N12 predicts that the (110) surface plane of GaRu2Sc3 [P4/mmm, no. 123] (d_slab = 9.1 Å) (remark: doubtful: it includes the strain energy of another functional's geometry) has a surface energy of 1.92 J/m².
r²SCAN+D3(BJ)-ATM gives the (11-20) surface of corundum-type V2O3 [R-3c] (7.2 Å film) (remark: doubtful: it includes the strain energy of another functional's geometry) a surface energy of 1.77 J/m².
vdW-DF3-opt1 predicts that the (100) surface of NbRu5 [Cmmm] (3.8 Å film) (remark: doubtful: it includes the strain energy of another functional's geometry) has a surface energy of 3.13 J/m².
GGA-PBEsol gives the (100) surface plane of BiO4P [Cmcm, no. 63] (d_slab = 3.5 Å) a surface energy of 0.41 J/m².
PET-OMAD-S (machine-learned potential) gives the (100) surface plane of In4SbTe3 [I4/mmm, no. 139] (d_slab = 6.1 Å) a surface energy of 0.16 J/m².
r²SCAN predicts that the (110) surface plane of rutile O2Ru (d_slab = 15.8 Å) has a surface energy of 1.42 J/m².
MACE-MPA-0 (machine-learned potential) predicts that the (11-20) surface of TiAlN2 [R-3m] (7.2 Å film) has a surface energy of 2.29 J/m².
HSE predicts that the (100) surface plane of ordered Cd0.2Zn0.8Se0.8Te0.2 [Imm2, no. 44] (d_slab = 8.2 Å) has a surface energy of 0.29 J/m².
GAM gives the (110) surface plane of Ag3Al2Cu [P4mm, no. 99] (d_slab = 4.3 Å) (remark: doubtful: it includes the strain energy of another functional's geometry) a surface energy of 1.16 J/m².
DFT-LDA gives the (100) surface plane of Cu2Si2Yb [I4/mmm, no. 139] (d_slab = 5.9 Å) (remark: doubtful: it includes the strain energy of another functional's geometry) a surface energy of 1.64 J/m².
rev-vdW-DF2 predicts that the (101) surface plane of Ge2Nb2Ta [P4/mbm, no. 127] (d_slab = 9.4 Å) (remark: doubtful: it includes the strain energy of another functional's geometry) has a surface energy of 2.19 J/m².
HSE gives the (11-20) surface plane of AgMg7Pd2 [P3m1, no. 156] (d_slab = 4.6 Å) (remark: doubtful: it includes the strain energy of another functional's geometry) a surface energy of 0.75 J/m².